Calculations on rhombohedral PdNi3 (space group #166) with DFT (PBEsol) yield a volume of 11.6 Å³ per atom.

Calculations on tetragonal TiAu2Ga (space group #123) with HSE06 hybrid DFT yield a volume of 17.0 Å³ per atom.

Calculations on tetragonal ordered Hf0.5Ti0.5TaGe (space group #107) with PET-OMat-S (machine-learned potential) yield a volume of 17.9 Å³ per atom.

Calculations on TaSi2C3 (space group P3m1) with PET-OMat-S (machine-learned potential) yield a volume of 11.1 Å³ per atom.

With TM, we obtain for rhombohedral MgNiO3 (space group #148) a volume of 9.4 Å³ per atom.

With DFT (PBEsol), we obtain for Ba2Sr4TiO8 (space group I4/mmm) a volume of 17.7 Å³ per atom.

Calculations on orthorhombic V4NiGa (space group #65) with DFT (PBEsol) yield a volume of 12.6 Å³ per atom.

With r2SCAN meta-GGA, we obtain for Y2Ni2Ga (space group Immm) a volume of 18.3 Å³ per atom.

With DFT (PBEsol), we obtain for trigonal BaSrNiF6 (space group #156) a volume of 13.3 Å³ per atom.

Calculations on hexagonal Na3Ba3AsSb2 (space group #189) with r2SCAN meta-GGA yield a volume of 34.0 Å³ per atom.

Calculations on tetragonal Ba5Sr4Mg (space group #123) with r2SCAN meta-GGA yield a volume of 58.1 Å³ per atom.

With DFT (PBEsol), we obtain for triclinic CoPd2Sb8 (space group #2) a volume of 22.9 Å³ per atom.